Simulation summary

compound  symmetry  system  functional  remark  result
monoclinic intermetallic NbW4Mo  C2/m, No. 12  -1.5% uniaxial strain along [010]  WC  -  density of states within about 0.2 eV of the Fermi energy 0.410 states/eV per atom; E_strain 3.819 meV/atom; uniaxial stress (tension positive) -4.941 GPa
TiMo3S6Te2  P3m1  +3% biaxial strain in the (0001) plane, other dimensions held  DFT (r2SCAN)  -  density of states within about 0.4 eV of the Fermi energy 0.226 states/eV per atom
tetragonal lanthanum platinum arsenide (LaPtAs)  I4_1md, No. 109  -  SevenNet-0 (machine-learned potential)  -  elastic stiffness c44 18.75 GPa; Poisson's ratio (Hill) 0.407; longitudinal acoustic velocity (polycrystalline average) 3.704 km s⁻¹; polycrystalline transverse sound velocity 1.469 km s⁻¹; Debye temperature from elastic constants 174.2 K
orthorhombic intermetallic TaZr3Ga2  Fmm2, No. 42  -  HSE12  doubtful: the average over energy may be far from the value at the Fermi level itself, and can even change the other way  density of states within about 0.2 eV of the Fermi energy 0.542 states/eV per atom